YHOSe(100) slab (P21/m), 10.3 Å thick layer | HISS | theoretical band gap 3.62 eV
TaMo2C(11-20) slab (P63/mmc), 6.0 Å thick layer | optB88-vdW | theoretical band gap 0.00 eV
HfGeSe(100) slab (P4/nmm), 7.4 Å thick layer | HSEsol+SOC | theoretical band gap 0.17 eV
AlB3PSbAs2 (Cm) | DFT (r2SCAN) | theoretical band gap 0.00 eV
Hf2FeIn (P4/mmm), (110) surface, 4.3 Å film | HISS | theoretical band gap 0.00 eV
Fe2Ni5(001) slab (C2/c), 12.7 Å thick layer | hybrid DFT (HSE06) | theoretical band gap 0.00 eV
Ca2PtO4(100) slab (Pbam), 14.3 Å thick layer | hybrid DFT (HSE06) | theoretical band gap 1.61 eV
NbW2Si6(110) slab (I4/mmm), 9.1 Å thick layer | DFT (PBEsol) | theoretical band gap 0.00 eV